Q: What does PET-MAD-S 1.6 (machine-learned potential) give for a neutral Hf-on-Al antisite (site 2 of 4) in Al4HfZrC5 (R3m) (33-atom cell, from the pure elements)?
A: The formation energy is -0.25 eV.

Task: estimate the PET-OMAD-S (machine-learned potential) result for BaAu5 (P6/mmm, hexagonal).
Answer: formation energy -0.27 eV/atom

Q: What does optB86b-vdW give for the (110) surface of zinc-blende InP (F-43m) (12.6 Å film)?
A: The calculated band gap is 0.93 eV.
In the lab, bulk InP (F-43m) shows a band gap of 1.35 eV (300 K).

Q: What does PET-OMAD-S (machine-learned potential) give for ordered InSb0.25As0.75 (P-43m, cubic)?
A: The transverse speed of sound in a polycrystal is 2.096 km/s and the elastic Debye temperature is 224.7 K.

Q: What does PBE+D3(BJ) give for a neutral hafnium monovacancy (V_{Hf}) in ordered Hf0.5Zr0.5S2 (P-3m1, trigonal) (supercell of 36 atoms) (remark: doubtful: the moment doesn't fit the electron count, so bands are partly filled on this k-mesh)?
A: The net spin moment of the cell is 2.126 μB and the largest spin moment on one atom is 0.199 μB.

Q: What does GGA-PBEsol give for hexagonal lanthanum oxysulphide (11-20) (film thickness 8.0 Å)?
A: The mean distance to the nearest neighbour is 2.408 Å, the distance between the film's outermost nuclei is 6.117 Å and the shortest distance between two atoms is 2.258 Å.

Task: estimate the PBEsol+D3 result for Sn3SbAs2 (Immm, orthorhombic) (remark: doubtful: it includes the strain energy of another functional's geometry).
Answer: formation energy -0.05 eV/atom

Task: estimate the rev-vdW-DF2 result for a neutral tungsten-on-tellurium antisite defect (W_{Te}) (site 3 of 4) in ordered W0.75Mo0.25Te2 (P-6m2, hexagonal) (supercell of 36 atoms).
Answer: mean outward shift of the defect site's first shell of neighbours -0.276 Å and largest shift of a host atom 0.277 Å

Q: What does MACE-MPA-0 (machine-learned potential) give for TiSi (Cmmm)?
A: The formation energy is -0.54 eV/atom.
In experiments on TiSi (Pnma), the formation enthalpy is -39.2 kcal/mol (298 K).

Q: What does GGA-PBEsol give for Li2TaNbO6 (R3, rhombohedral)?
A: The formation energy is -2.79 eV/atom.

Task: estimate the rev-vdW-DF2 result for a 2D sheet of Mg3Br4Cl2.
Answer: electron affinity 3.24 eV

Q: What does r²SCAN give for NbSb2O7F (Cmmm) (remark: doubtful: it includes the strain energy of another functional's geometry)?
A: The energy of mixing from Sb3O7F and Nb3O7F in the Cmmm structure is 72.61 meV/atom.

Q: What does PBE+D3(BJ) give for a sheet of skippenite (Bi2Se2Te) (R-3m) (3 layers)?
A: The ionization energy is 5.43 eV.

Q: What does HSE give for ordered Zr0.5Ti0.5O2 (100) (I-4m2, tetragonal) (film thickness 3.9 Å)?
A: The electron affinity is 2.87 eV.

Task: estimate the GGA-PBE result for FeCoB (010) (Pbcm, orthorhombic) (film thickness 5.0 Å).
Answer: calculated band gap 0.00 eV

Q: What does PBE+D3(BJ) give for a sheet of GaS (P-6m2) (2 layers) (remark: doubtful)?
A: The mean electron effective mass is 0.49 m_e.

Q: What does PBE+D3(BJ) give for zinc-blende AlAs (F-43m)?
A: The calculated widest gap near the Fermi level is 1.567 eV and the calculated gap between filled and empty levels is 1.567 eV.
Experimentally, it has a band gap of 2.16 eV (cubic, indirect).

Task: estimate the GGA-PBE result for a neutral oxygen monovacancy (V_{O}) (site 1 of 4) in AgFeMo2O8 (P2, monoclinic) (supercell of 24 atoms) (remark: not the ground state).
Answer: largest shift of a host atom 0.557 Å

Q: What does PBE+D3(BJ) give for a neutral selenium interstitial (Se_{i}) in In3GaTeSe3 (P3m1, trigonal) (supercell of 32 atoms)?
A: The largest shift of a host atom is 0.995 Å.

Task: estimate the r2SCAN+D3(BJ) result for a sheet of TiPBr (P3m1) (3 layers) (remark: doubtful).
Answer: electron affinity 4.13 eV

Q: What does mBJ give for AlInGa2O6 (R3, rhombohedral) (remark: doubtful)?
A: The hole mass (harmonic mean over directions) is 1.991 m_e.

Task: estimate the vdW-DF2 result for Hf3Ti3Cr2N8 (Immm, orthorhombic).
Answer: density of states within about 0.4 eV of the Fermi level 0.417 states/eV per atom, spin polarisation near the Fermi level 3.48 % and largest spin moment on one atom 2.613 μB

Task: estimate the GGA-PBE result for Ca2ZrTiO6 (I4/m, tetragonal) (remark: doubtful).
Answer: hole mass (harmonic mean over directions) 0.752 m_e

Q: What does GGA-PBEsol give for neutral interstitial fluorine (F_{i}) in orthorhombic calcium dihydride (supercell of 24 atoms) (remark: doubtful)?
A: The net spin moment of the cell is 0.002 μB and the largest spin moment on one atom is 0.000 μB.